## FeTaAs (Pnma), neutral Fe vacancy defect, 24-atom simulation cell, with respect to the elemental phases
PBEsol results
formation enthalpy: 0.87 eV

## CdI2 (P-3m1), Zn atom occupying a Cd lattice site (site 3 of 3), 1-in-12 replacement
rev-vdW-DF2 results
energy of substitution: 0.33 eV